Computed values

According to DFT (PBEsol), LiCd2GaSe2S2 (space group Fmm2, no. 42) has a hole effective mass m_h* harmonically averaged over directions of 0.384 m0, a Hill-averaged shear modulus G_H of 17.39 GPa, a VRH Young's modulus of 46.55 GPa, a highest Γ-point phonon frequency of the simulation cell of 343.9 1/cm, a ΔE_mix vs. I-42m LiCd2GaS4 and I-42m LiCd2GaSe4 of 4.594 meV atom⁻¹ and a Poisson's ratio (Voigt–Reuss–Hill average) of 0.339.